monoclinic hafnium dioxide (P2₁/c), point defect Cᵢ, charge +4, atom: Hf with 7 O at 2.06 to 2.27 Å and 1 C at 2.66 Å, 2.7 Å from the defect
functional: PBEsol ΔSCF on r2SCAN geometries
remark: such values missed their lab check, which had only other elements; the frozen core may make Hf's shifts 10 to 20% too large
core-level Hf 4f binding-energy shift (relative to the perfect crystal): 1.06 eV

a-HfO₂ on a-SiO₂, Hf atom (bonded to 6 O at 2.00 to 2.32 Å; 0.0 Å from the defect's centre; 2.0 Å into the amorphous HfO2 from the interface) at a regular Hf atom (as a self-trapping site) (charge -2; 2.0 Å into the amorphous HfO2 from the interface) in a stack
functional: HSE06 ΔSCF
remark: atoms' shifts narrowly missed their lab check; one small model of the interface; includes a wider rearrangement of the stack; the frozen core made Hf's shifts 21% too large in test molecules
core-level Hf 4f binding-energy shift (relative to the same atom without the defect): -2.24 eV